Computed values

formula	symmetry	method	electronic DOS at the Fermi energy [per eV per atom]
orthorhombic hafnium titanium sulfide HfTi2S	No. 63	DFT (r2SCAN)	0.60
orthorhombic As2 La3 Sb1	No. 71	r²SCAN+rVV10	0.048
Mn2PdTe4	Fd-3m	r²SCAN+rVV10	0.40
orthorhombic Mg2Ag3Au3 intermetallic	No. 71	DFT (r2SCAN)	0.27
trigonal NiCuSn2 intermetallic	No. 164	DFT (r2SCAN)	0.37
tetragonal calcium palladium arsenide CaPd4As2	No. 136	DFT (r2SCAN)	0.47
monoclinic Ba2PdCu intermetallic	No. 11	DFT (r2SCAN)	0.66
orthorhombic ScZrRu intermetallic	No. 63	DFT (r2SCAN)	0.66
hexagonal CaZnSn intermetallic	No. 194	DFT (r2SCAN)	0.094
tetragonal Sr2Pd3Zn4Al intermetallic	No. 115	DFT (r2SCAN)	0.41
orthorhombic tantalum molybdenum boride TaMoB3	No. 63	DFT (r2SCAN)	0.28
trigonal Mg4Pd2Zn3 intermetallic	No. 164	DFT (r2SCAN)	0.27
monoclinic thallium manganese iodide Tl3Mn2I8	No. 12	r²SCAN+U+rVV10	0.31
orthorhombic titanium nickel phosphide Ti3Ni4P4	No. 71	DFT (r2SCAN)	0.57
tetragonal Y2TiPt3Ga4 intermetallic	No. 115	DFT (r2SCAN)	0.62
Hf6Zn6O	Fd-3m	DFT (r2SCAN)	0.80